Calculated properties

Task: estimate the rev-vdW-DF2 result for C2 on O/Rh(111) at an O precoverage of 7.9 atoms/nm² (supercell area of 1.01 nm²) (remark: the layer rearranges into a higher form than its reference, and a lower one may exist; the search may have missed a lower arrangement of the layer).
Answer: shortest interfacial C–Rh bond, adsorbate C to surface Rh 1.99 Å and C–C bond length in the adsorbate 1.36 Å